Calculated properties

| Formula | Symmetry | Case | Functional | Remark | Result |
|---|---|---|---|---|---|
| In2O3 in the amorphous state | - | O atom (bonded to 4 In at 2.10 to 2.39 Å), quenched, defect-free, sample ID 5 | r2SCAN | such values missed their lab check; a learned potential made the glass | ¹⁷O quadrupole coupling constant (C_Q) 2.16 MHz; EFG tensor asymmetry 0.25 |
| Mo(C6H6)2/N2H4 thermal ALD process for Mo on Mo(111) | - | doses: 10 Pa for 2 s then 100 Pa for 10 s, with 5 s purges | a mean-field microkinetic model on r2SCAN+rVV10//rev-vdW-DF2 (worse than guessing on published processes) | this model missed its lab check; the model has no sink for the precursor's carbon, so any that stays limits growth; saturation is unsure, as dense layers rebuild the surface; no growth of Mo, with solid MoC favoured; that may be false, as this functional puts deposition too far uphill | net per-cycle Mo growth at 400 °C 0.00 atoms/nm² |
| the aqueous cleavage of the Si-O bond of Si(OH)2-O in the ring Si(OH)2O(SiH2O)4 (a cluster model of SiO2) by HO2⁻ (keeping its O-O bond) | - | 3 further explicit waters, etchant at 1 mol/L, associative path | ωB97M-V/C-PCM//B3LYP-D4 | this method missed its lab check | relative Gibbs energy of the pre-reactive complex (25 °C, separated reactants as zero) -24.0 kJ/mol; Gibbs free energy of the first transition state (Si-O bond formation) relative to the separated reactants at 25 °C 12.4 kJ/mol; G(adduct intermediate) − G(separated reactants) at 25 °C -18.3 kJ/mol; ΔG(isolated reactants → transition state 2) for cleavage of the Si–O bond at 25 °C 30.6 kJ/mol; ΔG(separated reactants → product complex) at 25 °C -6.1 kJ/mol |
| rutile SnO2 | - | Tc dopant on a Sn site (Tc_Sn), charge +2, spin 1/2, about D2h symmetry, nucleus: O with 3 Sn at 2.05 to 2.07 Å, 3.62 Å from the atom with the most spin, mean of 4 alike | r2SCAN on HSE06 geometries | in a test radical the isotropic part was over 25% off the all-electron value | ¹⁷O isotropic hyperfine coupling constant -1.13 MHz; ¹⁷O anisotropic hfi parameter (A∥ − a)/2 -0.42 MHz |
| amorphous In-Ga-Zn oxide (In:Ga:Zn = 3:2:1) | - | O atom (neighbours Ga at 1.82 Å (which has 4 O), Ga at 1.93 Å (4 O), In at 2.08 Å (5 O); 2.7 Å from the defect) at an O vacancy (charge +2; the missing O was bonded to 2 In and 1 Ga; nearest metals In at 2.0 Å, In at 2.4 Å, Ga at 2.6 Å, Ga at 3.0 Å and Ga at 3.4 Å), 1 eV broadening, energy scale calibrated to ZnO's measured peak | LAK with a full core hole on r2SCAN geometries | not checked against measurements; a learned potential made the glass | X-ray absorption cross-section σ at O K-edge peak 1 of 3 1.24 Mb; absolute height of the 2nd of 3 peaks in the oxygen K-edge absorption spectrum 0.97 Mb; O K-edge XAS peak height (absolute cross section, 3rd of 3 peaks) 0.36 Mb |
| single Mo adatom on Ag(111) with both in-plane lattice constants reduced by 1.5% | - | - | r2SCAN+rVV10 | not checked against measurements | E_a for hopping along the fast-diffusion direction 0.030 eV |
| La2Si2O7 in the amorphous state | - | reaction Si-O + HBr → Si-Br + H-O of one molecule with one Si-O bond, one bond selected for low E_TS, r = 1.66 Å, CN(attacked Si) = 4 O, CN(leaving O) = 2 Si, θ(Si–O–Si) = 123° | r2SCAN+rVV10 | not checked against measurements; a learned potential made the glass; other bonds change too; the search is unsure in glasses with a metal; the molecule is no longer intact at the start | energy of the pre-reaction complex relative to the gas-phase molecule and the bare glass 0.77 eV |
| Au | #225 | chlorine interstitial at the 60-degree dislocation with a 1/2⟨110⟩ Burgers vector, b = 1/2⟨110⟩, line direction ⟨110⟩, slip plane (111), defect spacing of 8.7 Å along the line | RPBE on PBEsol geometries | the same calculation in r2SCAN missed its lab check in other metals | binding energy to the dislocation (positive = attractive) 2.08 eV |
| C on O's site with added H near the interface of amorphous Al2O3 on amorphous InGa3Zn2O8 | - | 1.0 Å into the amorphous InGa3Zn2O8 from interface 1 | HSE06 | one site in one model; includes a wider rearrangement of the stack; the passivant doesn't stay bonded at the defect; an unsure charge correction; not checked against measurements | energy released on binding a free H atom, with the defect in charge state +3 both before and after 2.58 eV |
| 4H-SiC | #186 | defect pair of a Mg dopant on a Si site and a B dopant on a C site (Mg_Si–B_C), hk pair with h on the Si sublattice and k on the C sublattice, net magnetic moment 1 μB when the charge is 0 and 0 μB when it is -1 | r2SCAN | one charge is never the lowest (negative U) | offset ΔQ of the potential energy curve minima for charge states 0 and -1 0.59 amu^½ Å; maximum atomic displacement between charge states 0 and -1 0.05 angstrom |
| amorphous Ga-Zn oxide (Ga:Zn = 1:5) | - | O atom (bonded to 1 Ga and 2 Zn; 2.58 Å from the defect) at an O vacancy holding one H (charge -1; as H on metal; the missing O was bonded to 1 Ga and 3 Zn; nearest metals Ga at 1.6 Å, Zn at 1.7 Å, Zn at 2.1 Å, Zn at 2.2 Å and Zn at 3.0 Å) | r2SCAN | not checked against measurements; a learned potential made the glass; it may ionize in a larger cell; metals trap two of the electrons, and in HSE06 such forms are almost never as stable as charge +1; without the cell's charged background, about 0.2 eV higher per unit of positive charge; with the core hole its sign may differ | initial-state ΔBE(O 1s) vs. the O mean in the defect-free film -0.41 eV; O 1s BE shift (initial state only, same atom, defective minus pristine) -0.18 eV |
| interface diffusion of Cu along the Rh(111)‖3C-SiC(111) coincidence interface (Si-terminated 3C-SiC) | - | near-coincidence 4:3 cell, rotated through 30°, SiC layer under 0.7% and 0.7% in-plane strain | RPBE | the same calculation in r2SCAN missed its lab check; an idealized interface; may depend on the cell's width | Cu interstitial(cy) migration barrier along [-101] 0.51 eV; Cu interstitial(cy) migration barrier along [1-21] 0.51 eV |
| B_Si with additional H near the SiO2/Si(001) interface of model 3 | - | at a depth of 3.5 Å in the Si from interface 1 | HISS | one site in one model; not checked against measurements | energy released on binding a free H atom, with the defect in charge state 0 both before and after 3.01 eV; energy released on binding a free H atom, with the defect in charge state -1 both before and after 1.84 eV; E_b vs. free H atom (E_F = E_V of Si, positive if bound) 3.01 eV; E_b vs. free H atom (E_F at Si midgap, positive if bound) 2.33 eV; dissociation energy to release a free H atom with the Fermi level at the CBM of Si (positive if bound) 1.84 eV |
| amorphous ZrSiO4 with one added Mg atom | - | E_F = E_CBM − E_g/2 | r2SCAN | not checked against measurements; a learned potential made the glass | ground-state charge state 2 e |
| α-Al2O3 | R-3c | C on Al's site next to Hf on Al's site, charge +1, spin 1/2, about C3 symmetry, nucleus: O with 2 Al at 1.77 to 1.80 Å and 1 Hf at 1.99 Å, 2.65 Å from the atom with the most spin, mean of 3 alike | HSE06 | this charge is never the stable one | ¹⁷O principal hyperfine coupling constant (smallest in magnitude) -3.71 MHz; intermediate-magnitude principal value of the ¹⁷O hyperfine tensor -3.75 MHz; largest-magnitude principal value of the ¹⁷O hyperfine tensor -12.9 MHz; core-polarisation term of the isotropic ¹⁷O HFCC 2.02 MHz |
| amorphous W36Si14N50 with one added Ga atom | - | initially placed in the largest voids and relaxed, averaged over sites | r2SCAN | not checked against measurements; a learned potential made the glass; the glass settled further at some sites | solution energy referenced to bulk Ga 0.59 eV |